DFT results

- amorphous In-Ga mixed oxide with a molar In-to-Ga ratio of 3:1, O atom (neighbours Ga at 1.85 Å (which has 5 O), In at 2.05 Å (5 O), In at 2.12 Å (5 O); 2.39 Å from the defect) at an O vacancy (charge +2; the missing O was bonded to 3 In and 1 Ga; nearest metals In at 2.2 Å, Ga at 2.2 Å, In at 2.3 Å, In at 2.5 Å and In at 3.3 Å): LAK ΔSCF on r²SCAN geometries (remark: not checked against measurements; a learned potential made the glass; the structure isn't a minimum in HSE06; without the cell's charged background, about 0.2 eV higher per unit of positive charge) ΔBE(O 1s) relative to the O mean in the defect-free film 0.48 eV
- (-111) face of β-ZrF4, reaction ZrI3* + F* → Zr vacancy + ZrFI3(g) at a top Zr atom (originally bonded to 6 F), 1.80 nm² cell: ωB97M-V//r²SCAN+rVV10 (remark: not checked against measurements) E_des of the etch product 1.88 eV
- lone Ag ad-atom on Rh(111), unreacted with the surface: DFT-PBEsol (remark: the same calculation in r2SCAN+rVV10 missed its lab check) adatom adsorption energy vs. free atom, sign chosen so that positive means bound 2.79 eV
- TiN/o-HfO2/TiN stack in short circuit ((001)-oriented Pca2_1 film, Ti-terminated (111) electrodes), 8 cation planes thick, rock-salt TiN strained to fit the film, abrupt single-domain model, polarization counted from cubic fluorite, with 1/2 O removed for each outermost cation at its top interface, polarized toward the top interface, planes counted from the interface that the polarization points away from: r²SCAN+rVV10 (remark: not checked against measurements) out-of-plane polar off-centering of cations relative to anions in cation plane 2 0.25 Å, out-of-plane polar off-centering of cations relative to anions in cation plane 3 0.26 Å, out-of-plane polar off-centering of cations relative to anions in cation plane 4 0.26 Å, out-of-plane polar off-centering of cations relative to anions in cation plane 5 0.26 Å, out-of-plane polar off-centering of cations relative to anions in cation plane 6 0.25 Å, out-of-plane polar off-centering of cations relative to anions in cation plane 7 0.24 Å
- (001)-oriented polar orthorhombic HfO2 (space group Pca2_1) between short-circuited (110)-oriented tungsten electrodes, 8 cation planes thick, bcc W strained to fit the film, abrupt single-domain model, polarization counted from cubic fluorite, with 1/2 O removed for each outermost cation at its top interface, at the top electrode: LDA on r²SCAN+rVV10 geometries (remark: the same calculation in r2SCAN+rVV10 missed its lab check; includes any change in the interface's bonding) n-type Schottky barrier for P away from the electrode relative to P toward it 0.31 eV
- NbSi2 (P6_222), vacancy-mediated palladium diffusion, on Si's site, paired with a vacancy of Si: optB86b-vdW on r²SCAN geometries (remark: the same calculation in r2SCAN missed its lab check) Ea for diffusion at constant cv 0.58 eV
- HfZrO4 (Pc), C on O's site next to W on Hf's site, polar orthorhombic phase, Hf and Zr in alternate (001) planes, charge -2, on the O site with 2 Hf at 2.13 to 2.25 Å and 2 Zr at 2.13 to 2.26 Å, atom: W with 1 C at 1.87 Å and 5 O at 2.10 to 2.21 Å, part of the defect: DFT (r2SCAN) ground-state Bader charge of W 2.01 e
- bare Ni(111), ordered monolayer of the carboxylic acid C7H5F9O2 (R-COOH → RCOO* + ½ H2, R = 1H,1H,2H,2H-perfluorohexyl), 2.4 molecules per nm², 1 per cell: optB88-vdW on rev-vdW-DF2 geometries (remark: not checked against measurements; noisy by about 0.05 eV) work function of the surface without the monolayer 5.38 eV
- bare α-Al2O3(1-102), ordered monolayer of the amine C18H39N (R-NH2 → RNH2*, R = octadecyl), 2.74 molecules per nm², 2 per cell: BEEF-vdW on rev-vdW-DF2 geometries (remark: not checked against measurements) reaction energy per molecule relative to the uncoated surface and gas-phase molecules (negative = favorable) -2.47 eV
- gas-phase abstraction MoHCp(CO)3 + CH3 → MoCp(CO)3 + CH4: PW6B95-D3(BJ)//ωB97X-D3(BJ) (remark: the same calculation in ωB97M-V missed its lab check on transition metals' reaction enthalpies) ΔHr(T = 298 K) -157.9 kJ mol⁻¹
- amorphous phase of In-Ga-Zn-O with 4:2:3 cation stoichiometry, O vacancy (charge +2): DFT (r2SCAN) (remark: not checked against measurements; a learned potential made the glass; without the cell's charged background, about 0.2 eV higher per unit of positive charge; with the core hole its sign may differ; some sites aren't minima in HSE06; some sites include a lasting rearrangement of the glass) initial-state O 1s binding energy shift (averaged over O atoms within 4 Å of the defect, relative to the same atoms in the defect-free structure, mean of 24 sites) 0.18 eV, initial-state ΔEB(O 1s) (mean for the defect's O neighbors within 4 Å, referenced to the same atoms in the defect-free cell, lowest of 24 sites) -0.04 eV, initial-state ΔEB(O 1s) (mean for the defect's O neighbors within 4 Å, referenced to the same atoms in the defect-free cell, highest of 24 sites) 0.37 eV
- monoclinic ZrO2 (P21/c), F on O's site next to Ti on Zr's site, charge 0, spin 1/2, on the O site with 3 Zr at a mean 2.09 Å, about C1 symmetry, nucleus: O with 1 Ti at 2.08 Å and 3 Zr at 2.14 to 2.24 Å, 2.08 Å from the atom with the most spin: r²SCAN on HSE06 geometries (remark: the sign means little, as η is near 1) electric quadrupole interaction constant eQV_zz/h of O-17 -0.93 MHz
- coherently strained Si0.5Ge0.5 on (001) silicon, Ge atom (bonded to 2 Ge at 2.46 Å and 1 Si at 2.46 Å; 2.1 Å from the defect's centre; 4.7 Å into the Si0.5Ge0.5 from the interface) at a Si vacancy (charge -2; 3.5 Å into the Si0.5Ge0.5 from the interface) in a stack: hybrid DFT (HSE06) (remark: one small model of the interface) Ge IAO charge (ground state) -0.17 e
- CH2CH adsorbed on Ir(100): optB88-vdW//rev-vdW-DF2 (remark: the same calculation in rev-vdW-DF2 missed its lab check; some starts fell apart, so it may be short-lived) formation energy relative to CH4(g) and H2(g) 1.05 eV
- SiO2 (amorphous, OH coverage 4.1 nm⁻²), reaction O-H* + Si2Cl6 → O-SiCl3* + SiHCl3 (first ligand exchange; SiCl3 = trichlorosilyl), 1.45 nm² cell: r²SCAN+rVV10 (remark: one patch of a glass that a learned potential made) ε_HOMO of the starting slab relative to the vacuum level -8.14 eV, E_LUMO of the slab vs. vacuum (before the step) -1.94 eV, change in the supercell dipole moment along the outward surface normal from the pre-reaction surface to the TS -0.34 e Å, Hirshfeld partial charge of the reacting O at the TS -0.18 e
- the reaction H2O* → OH* + H* on Mo(321) precovered with 6.3 I per nm², 1.11 nm² cell: RPBE//rev-vdW-DF2 (remark: not checked against measurements) energy of reaction with all species adsorbed separately -0.99 eV
- bare Ru(0001), one impact of a neutral 5 eV Cl atom, incident along the normal, on a line that passes 0.77 Å from Ru at the top and 1.30 Å from Ru 2.0 Å below the top, slab at 0 K, at the moment of the greatest force on the projectile: r²SCAN molecular dynamics (remark: the total energy wasn't well conserved; one trajectory, not a mean) kinetic energy (KE) of the impinging particle 2.26 eV
- C (Fd-3m), substitutional osmium, charge -1, spin 1/2, about C3v symmetry, nucleus: C with 4 C at 1.54 to 1.56 Å, 3.08 Å from the atom with the most spin, mean of 3 alike: hybrid DFT (HSE06) isotropic ¹³C hyperfine coupling constant 13.5 MHz, b(¹³C) (where A∥ = a + 2b) 0.56 MHz, ∫(ρ↑ − ρ↓) dV over the atom's Voronoi cell 0.006 electrons, net s-electron spin within the atom's projector augmented-wave sphere 0.002 electrons, local p-channel spin population (PAW-sphere projection) 0.001 electrons
- gas-phase formation of ZrH3F and AlH2F from ZrH2F2 and AlH3 via ligand exchange: collision-limit rate theory on ωB97M-V//ωB97X-D3(BJ) (remark: not checked against measurements; no saddle was found, and the real rate may be far lower; the pair may be trapped as a complex) upper bound on log10 k_HPL at 100 °C (k in cm³/molecule/s) -16.4, upper bound on log10 k_HPL at 200 °C (k in cm³/molecule/s) -14.8, upper bound on log10 k_HPL at 300 °C (k in cm³/molecule/s) -13.8, upper bound on log10 k_HPL at 400 °C (k in cm³/molecule/s) -13.0
- amorphous Ga-Zn mixed oxide with a molar Ga-to-Zn ratio of 1:2, O atom (bonded to 1 Ga and 3 Zn at 1.87 to 2.19 Å), defect-free, quenched sample 3: DFT (r2SCAN) (remark: such values missed their lab check; a learned potential made the glass; the sign means little, as η is near 1) ¹⁷O C_Q 3.05 MHz, EFG asymmetry parameter η 0.92
- amorphous phase of In-Ga-Zn-O with 4:1:1 cation stoichiometry, O atom (bonded to 2 In and 2 Ga; 3.98 Å from the defect) at two interstitial H from a split H2 (charge 0; as one H on metal and a hydroxyl; the metals nearest to either H are In at 1.8 Å, In at 2.6 Å, In at 2.6 Å, In at 2.6 Å and In at 2.7 Å): DFT (r2SCAN) (remark: not checked against measurements; a learned potential made the glass; with the core hole its sign may differ) initial-state ΔBE(O 1s) vs. the O mean in the defect-free film 0.07 eV, O 1s binding energy shift without final-state effects, relative to the same atom in the absence of the defect -0.10 eV
- V_O–F complex near the a-ZrO2/a-SiO2 interface, 0.3 Å into the amorphous ZrO2 from interface 1: HISS (remark: one site in one model; the glass itself may hold the carrier; the same calculation in HSE06 missed its lab check) (+1/0) charge transition level above the VBM of amorphous ZrO2 5.23 eV, (0/-1) charge transition level above the VBM of amorphous ZrO2 5.62 eV
- BAs (F-43m), In on B's site at the B core of the 30° Shockley partial, Burgers vector 1/6⟨112⟩, line along ⟨110⟩, glide plane (111), core structure: glide set, with its core atoms paired along the line, one defect per 13.5 Å of line: DFT (r2SCAN) dNN(In) at the dislocation core, q = 0 2.44 Å, Löwdin charge on In at the dislocation core in charge state 0 0.18 e, lowest-energy site to core center distance (q = 0) 2.9 Å, excess Voronoi volume of its most stable site in the clean dislocation core, for charge state 0 6.6 %
- amorphous In-Zn mixed oxide with a molar In-to-Zn ratio of 1:2, Zn atom (bonded to 5 O; 3.60 Å from the defect) at interstitial H (charge -1; as a hydroxyl; nearest metals Zn at 2.4 Å, Zn at 2.5 Å, In at 2.9 Å, Zn at 3.0 Å and In at 3.1 Å): DFT (r2SCAN) (remark: such values missed their lab check; a learned potential made the glass; it may ionize in a larger cell; metals trap two of the electrons, and in HSE06 such forms are almost never as stable as charge +1; includes a lasting rearrangement of the glass) ⁶⁷Zn NQCC (C_Q) -14.3 MHz, EFG asymmetry parameter η 0.22